With PBEsol, we obtain for Ga6PAs5 (C2) (remark: doubtful) an ε∞ (isotropic average) of 13.37 and a static refractive index n(0) averaged over directions of 3.656.

Calculations on InAl5As3P3 (P3m1) with PBEsol (remark: doubtful) yield an ε∞ (isotropic average) of 9.504 and a static refractive index n(0) averaged over directions of 3.083.

Calculations on In3VO4 (Imm2) with PBEsol (remark: doubtful) yield an ε∞ (isotropic average) of 9.914 and a static refractive index n(0) averaged over directions of 3.149.

Calculations on monoclinic BaAg2SiS3Se (P21) with PBEsol (remark: doubtful) yield an ε∞ (isotropic average) of 7.032 and a static refractive index n(0) averaged over directions of 2.652.